Calculated properties

Task: estimate the r²SCAN+rVV10 result for K11Cd2Sb5 (P-1).
Answer: K 3p orbital occupancy per atom 6.0, DOS-weighted average of E − E_VBM over occupied K 3p states -14.62 eV, Cd 4d orbital occupancy per atom 10, DOS-weighted average of E − E_VBM over occupied Cd 4d states -8.42 eV, Sb 5s orbital occupancy per atom 1.8 and DOS-weighted average of E − E_VBM over occupied Sb 5s states -7.66 eV

Task: estimate the r²SCAN+rVV10 result for C11H10Cl2N2O9 (P2_12_12).
Answer: C 2p orbital occupancy per atom 2.7, DOS-weighted average of E − E_VBM over occupied C 2p states -4.80 eV, H 1s orbital occupancy per atom 0.6, DOS-weighted average of E − E_VBM over occupied H 1s states -5.99 eV, O 2p orbital occupancy per atom 4.7 and DOS-weighted average of E − E_VBM over occupied O 2p states -2.67 eV

Task: estimate the r²SCAN result for ZrNiBC (P4/nmm).
Answer: C 2p orbital occupancy per atom 3.3 and centroid of the occupied C 2p PDOS (EF = 0) -4.18 eV

Task: estimate the r²SCAN result for filled skutterudite CeOs4Sb12.
Answer: Sb 5s orbital occupancy per atom 1.6, centroid of the occupied Sb 5s PDOS (EF = 0) -9.21 eV, Sb 5p orbital occupancy per atom 3.2 and centroid of the occupied Sb 5p PDOS (EF = 0) -2.98 eV

Task: estimate the r²SCAN+U result for Ba3Co2O8 (R-3m).
Answer: Ba 5p orbital occupancy per atom 5.9, DOS-weighted average of E − E_VBM over occupied Ba 5p states -11.05 eV, Co 3d orbital occupancy per atom 6.9, DOS-weighted average of E − E_VBM over occupied Co 3d states -4.33 eV, O 2p orbital occupancy per atom 5.0 and DOS-weighted average of E − E_VBM over occupied O 2p states -2.78 eV

Q: What does r²SCAN+rVV10 give for ZrP2S7 (Fddd)?
A: The Zr 4d orbital occupancy per atom is 2.6, the P 3p orbital occupancy per atom is 2.8, the S 3p orbital occupancy per atom is 4.5 and the DOS-weighted average of E − E_VBM over occupied S 3p states is -2.56 eV.

Q: What does r²SCAN give for TlPd2F8 (C2/c)?
A: The F 2p orbital occupancy per atom is 5.5 and the centroid of the occupied F 2p PDOS (EF = 0) is -4.28 eV.

Task: estimate the r²SCAN result for ScZrIn3 (P2_1/c).
Answer: In 5p orbital occupancy per atom 2.2 and centroid of the occupied In 5p PDOS (EF = 0) -2.76 eV

Q: What does r²SCAN give for YAu4Al8Si (I4/mmm)?
A: The Y 4d orbital occupancy per atom is 2.1, the centroid of the occupied Y 4d PDOS (EF = 0) is -2.77 eV, the Au 5d orbital occupancy per atom is 9.5, the centroid of the occupied Au 5d PDOS (EF = 0) is -6.43 eV, the Al 3p orbital occupancy per atom is 2.2 and the centroid of the occupied Al 3p PDOS (EF = 0) is -4.05 eV.

Q: What does r²SCAN give for Pd9Si2 (Pnma)?
A: The Pd 4d orbital occupancy per atom is 9.3, the centroid of the occupied Pd 4d PDOS (EF = 0) is -2.84 eV, the Si 3p orbital occupancy per atom is 2.6 and the centroid of the occupied Si 3p PDOS (EF = 0) is -4.79 eV.

Task: estimate the r²SCAN result for CePtAl2 (Cmcm).
Answer: Al 3p orbital occupancy per atom 2.1 and centroid of the occupied Al 3p PDOS (EF = 0) -2.91 eV

Q: What does r²SCAN+rVV10 give for C16H14O2S (P-1)?
A: The S 3p orbital occupancy per atom is 2.8 and the DOS-weighted average of E − E_VBM over occupied S 3p states is -5.07 eV.

Task: estimate the r²SCAN result for Ag5Al3 (Pmm2).
Answer: Ag 4d orbital occupancy per atom 9.8, centroid of the occupied Ag 4d PDOS (EF = 0) -5.48 eV, Al 3p orbital occupancy per atom 2.5 and centroid of the occupied Al 3p PDOS (EF = 0) -3.92 eV

Task: estimate the r²SCAN result for SrAg2HfF8 (Pmmm).
Answer: Ag 4d orbital occupancy per atom 10, DOS-weighted average of E − E_VBM over occupied Ag 4d states -0.67 eV, Hf 5d orbital occupancy per atom 1.4, DOS-weighted average of E − E_VBM over occupied Hf 5d states -5.73 eV, F 2p orbital occupancy per atom 5.6 and DOS-weighted average of E − E_VBM over occupied F 2p states -4.14 eV

Q: What does r²SCAN give for Hf2RhAl3 (P63/mmc)?
A: The Hf 5d orbital occupancy per atom is 3.0, the centroid of the occupied Hf 5d PDOS (EF = 0) is -1.97 eV, the Rh 4d orbital occupancy per atom is 8.4, the centroid of the occupied Rh 4d PDOS (EF = 0) is -3.02 eV, the Al 3p orbital occupancy per atom is 2.3 and the centroid of the occupied Al 3p PDOS (EF = 0) is -3.50 eV.

Q: What does r²SCAN give for Cs5AmO6 (C2/m)?
A: The Cs 5p orbital occupancy per atom is 5.9, the DOS-weighted average of E − E_VBM over occupied Cs 5p states is -8.55 eV, the Am 6d orbital occupancy per atom is 1.7, the DOS-weighted average of E − E_VBM over occupied Am 6d states is -3.28 eV, the Am 5f orbital occupancy per atom is 5.7 and the DOS-weighted average of E − E_VBM over occupied Am 5f states is -2.27 eV.